Calculated properties

compound & system & theory & remark & result \\
\hline
SiH$_3$SiH$_2$ adsorbate on the silicon-terminated (10$\bar{1}$2) face of NbSi$_2$ already covered by 13.7 additional silicon atoms per square nanometer & supercell area of 1.53 nm² & rev-vdW-DF2 & the layer has a lower arrangement that the search missed & Bader net charge Q$_{ads}$ 0.07 e; ΔΦ (after minus before adsorption) -0.17 eV; maximum harmonic vibrational wavenumber of the adsorbate 2153 cm-1 \\
Ta(NMe2)5 adsorbed on hydroxylated wurtzite ZnO(10-10), with 3.0 terminal OH, 3.0 bridging OH and 3.0 H2O per nm² & associative (non-dissociative) adsorption at 0.75 nm⁻² & r2SCAN+rVV10 & the gap nearly closes, so it's sensitive to the cell and method; at best metastable, as a reacted form is lower in r2SCAN+rVV10 & sum of the net atomic Bader charges over the adsorbate 0.03 e; adsorption-induced change in vacuum level, ΔE$_{vac}$ 0.03 eV \\
TaF5 adsorbed on Si-terminated TaSi2(10-12) precovered with 6.5 CH3 per nm² & 1.53 nm² cell & rev-vdW-DF2 & the surface itself rearranges & Bader net charge Q$_{ads}$ -0.15 e; ΔΦ (after minus before adsorption) 0.34 eV; maximum harmonic vibrational wavenumber of the adsorbate 687 cm-1 \\
HCN adsorbed on Al/Sc-terminated Al3Sc(111) precovered with 12.1 N per nm² & 1.16 nm² cell & rev-vdW-DF2 & the surface itself rearranges; the layer has a lower arrangement that the search missed; may include a further rebuilding of the surface & Bader net charge Q$_{ads}$ -2.87 e; ΔΦ (after minus before adsorption) -1.00 eV; maximum harmonic vibrational wavenumber of the adsorbate 2883 cm-1 \\
SiH2I2 adsorbed on Si-terminated tetragonal MoSi2(112) precovered with 9.7 CO per nm² & 1.24 nm² cell & rev-vdW-DF2 & the surface itself rearranges; the layer rearranges into a lower form than its reference; an adsorbed state may be short-lived; the layer has a lower arrangement that the search missed; may include a further rebuilding of the surface & Bader net charge Q$_{ads}$ 0.24 e; ΔΦ (after minus before adsorption) -0.62 eV; maximum harmonic vibrational wavenumber of the adsorbate 2242 cm-1 \\
HfCp(NMe2)3 on bare Ni(111) & associative (non-dissociative) adsorption at 1.20 nm⁻² & r2SCAN+rVV10 & partly dissociated, with a bond stretched by over 18% & sum of the net atomic Bader charges over the adsorbate -0.08 e; change in surface work function due to the adsorbate -1.66 eV; absolute Hirshfeld spin moment of the adsorbate 0.16 Bohr magnetons \\
CH$_3$N(C)CHCHO adsorbed on the Co(0001) surface & - & rev-vdW-DF2 & - & Bader net charge Q$_{ads}$ -0.85 e; change in work function due to adsorption of one adsorbate per 0.85 nm² -1.35 eV; maximum harmonic vibrational wavenumber of the adsorbate 3117 cm-1 \\
Pt(MeCp)Me3 adsorbed on Ge(100)-(2×1), with one OH and one H on each dimer, and every OH on the same side of the row & associative (non-dissociative) adsorption at 0.78 nm⁻² & r2SCAN+rVV10 & - & sum of the net atomic Bader charges over the adsorbate 0.02 e; adsorption-induced change in vacuum level, ΔE$_{vac}$ -0.17 eV \\
dimethylamine on bare IrO$_2$ (110) & associative (non-dissociative) adsorption at 0.83 nm⁻² & r2SCAN+rVV10 & the thin slab distorts & sum of the net atomic Bader charges over the adsorbate 0.31 e; change in surface work function due to the adsorbate -0.98 eV \\
adsorbed H atom on the Si-terminated NiSi$_2$(111) surface precovered with 5.2 CH$_3$/nm² & supercell area of 1.15 nm² & rev-vdW-DF2 & - & Bader net charge Q$_{ads}$ -0.62 e; ΔΦ (after minus before adsorption) -0.02 eV; maximum harmonic vibrational wavenumber of the adsorbate 1969 cm-1 \\
Rh(acac)2 on Rh(100) & acac: acetylacetonate & rev-vdW-DF2 & - & Bader net charge Q$_{ads}$ -0.61 e; change in work function due to adsorption of one adsorbate per 1.82 nm² -0.84 eV; maximum harmonic vibrational wavenumber of the adsorbate 3017 cm-1 \\
Zr(C$_2$H$_4$)I$_3$ adsorbate on D0₂₃-type ZrAl$_3$(110), Al termination & - & rev-vdW-DF2 & - & Bader net charge Q$_{ads}$ -1.87 e; change in work function due to adsorption of one adsorbate per 1.47 nm² 0.03 eV; maximum harmonic vibrational wavenumber of the adsorbate 2968 cm-1 \\